DFT results

At the HSE06 level, Sr2HoTaO6 in P21/c shows an energy of formation of -3.29 eV/atom. At the r²SCAN level, LuMnCo4 in #216 shows an energy of formation of -0.19 eV/atom. According to GGA-PBE, MnTaWO6 in #102 has an energy of formation of -2.18 eV/atom. According to r2SCAN+U, Li2MnF4 in #14 has an energy of formation of -3.03 eV/atom. At the GGA-PBE level, YMgGa in #189 shows an energy of formation of -0.52 eV/atom. According to r²SCAN, Sr4Ag2C6Se5 in #150 has an energy of formation of -1.09 eV/atom. At the r²SCAN level, Os2CuSnSb4 in #121 shows an energy of formation of 0.54 eV/atom. At the r²SCAN level, Mn4Ni3Cu3Si2 in #187 shows an energy of formation of -0.31 eV/atom. According to r²SCAN, U2Si in #164 has an energy of formation of -0.04 eV/atom. At the r²SCAN level, KZnAs in #187 shows an energy of formation of -0.60 eV/atom. According to r²SCAN, SnNb5Se8 in #12 has an energy of formation of -0.85 eV/atom. At the r2SCAN+rVV10 level, CaMnIrO6 in #4 shows an energy of formation of -1.70 eV/atom.